Calculations on Cs2SnGeI6 (No. 83) with DFT-PBEsol yield an E_form of -1.1 eV/atom.